Simulation summary

rupture of the Si–Cl bond of the post-halogen-etch silicon model cluster SiH(SiH3)2–Cl by HF(aq), explicit solvation by 3 further H2O, 1 mol dm⁻³ etchant, by an associative mechanism
functional: B3LYP-D4/C-PCM
remark: this method missed its lab check
free-energy increase ΔG at 25 °C between the two states identified by ωB97M-V as setting the barrier: 40.5 kJ/mol

HfCuSi2 [P4/nmm]
functional: r2SCAN + Boltzmann transport with electron-phonon scattering
remark: this method missed its lab check
phonon-limited electrical resistivity along a at 295 K: 17.2 μΩ cm
phonon-limited electrical resistivity along c at 295 K: 30.1 μΩ cm
295 K lattice-scattering resistivity ρph (harmonic mean over the three principal axes): 20.0 μΩ cm
electron mean free path λ at 295 K, from the ρλ product and the phonon-limited resistivity: 7.26 nm

ordered Hf0.5Zr0.5O2 [Pc], interstitial Mn (Mn_{i}) diffusion, an ordered alloy, path: the lowest for long-range travel along one line, charge +3
functional: hybrid DFT (HSE06)
remark: not checked against measurements
migration energy barrier: 2.50 eV

bare Pt(111) surface, ordered monolayer of the thiol C12H10S (R-SH → RS* + ½ H2, R = biphenyl-4-yl), 3.75 molecules/nm², 1 per cell
functional: BEEF-vdW on rev-vdW-DF2 geometries
remark: this kind of calculation missed its lab check; such changes were mostly too negative
overlayer-induced change in work function ΔW: -1.84 eV

surface-bound Al(N(CH3)2)3 on Al3Ti(110) with aluminum termination
functional: RPBE//rev-vdW-DF2
remark: the same calculation in rev-vdW-DF2 missed its lab check
adsorption energy ΔE_ads (exothermic negative): -0.92 eV
formation energy ΔEf with respect to solid aluminum and gaseous CH4, NH3 and H2: 5.53 eV

YAl3N4 [Cm], substitutional Ti on the Al site, chemically ordered alloy, 2a site, 4 N neighbors, mean bond length 1.95 Å
functional: r2SCAN with HSE06 band edges
remark: a further charge may be stable; this method missed its lab check
maximum stable charge state, q_max: 1 e
lowest stable net charge: 0.00 e

Mo((CH3)3CN) adsorbed on Si-terminated tetragonal MoSi2(112)
functional: rev-vdW-DF2
Bader net charge Q_ads: -0.64 e
work function change upon adsorption at one adsorbate per 1.24 nm²: -0.51 eV
highest harmonic wavenumber of the adsorbate: 3015 cm⁻¹

free-standing (0001) film of 4 cation layers cut from hexagonal (P-3m1) La2O3, hkl for a 3.9 × 3.9 × 6.1 Å cell, ε_biax = +2%, bare
functional: r2SCAN+rVV10
remark: not checked against measurements
mean cation–anion bond length in cation layer 1 (numbered from the surface, average of the two faces): 2.472 angstrom
mean cation–anion bond length in cation layer 2 (numbered from the surface, average of the two faces): 2.472 angstrom

(benzene)(1,3-cyclohexadiene)ruthenium adsorbed on Si0.5Ge0.5(100)-(2×1), with one H on each dimer atom, molecularly adsorbed at 0.82 per nm²
functional: HSE06-D3//r2SCAN+rVV10
remark: not checked against measurements; one random arrangement of the alloy; at best metastable, as a reacted form is lower in r2SCAN+rVV10
adsorbate binding energy Eb (more negative = stronger binding): -0.74 eV

Si [Fd-3m], V dopant on the Si lattice site at the Shockley partial with 90° between its line and Burgers vector, Burgers vector 1/6⟨112⟩, line along ⟨110⟩, glide plane (111), core structure: glide set, with the double-period reconstruction, one defect per 15.4 Å of line
functional: DFT (r2SCAN)
remark: this method missed its lab check
Eb to the dislocation (q = -1, Eb > 0 attractive): 0.93 eV
Eb to the dislocation (q = 0, Eb > 0 attractive): 1.04 eV

clean W(110) surface, (tert-butylimido)tris(dimethylamido)tantalum adsorbed, 1.13 nm² supercell, gas pressure 10 Pa
functional: transition-state theory on optB88-vdW//r2SCAN+rVV10
remark: not checked against measurements
log10(equilibrium coverage) of the molecularly adsorbed species at 250 °C, as a fraction of sites and with reactions neglected: 0.0

interstitial O near the a-HfO2/a-SiO2 interface, 0.3 Å from interface 2 in a-HfO2, bonded to 2 O for q = +2 and to 1 Hf + 1 Si for q = -2, EF at the VBM of a-HfO2, relative to O2 molecules
functional: DFT (r2SCAN)
remark: one site in one model; probably a metastable form; not checked against measurements
E^f (q = +1): 0.99 eV
E^f (q = 0): 1.03 eV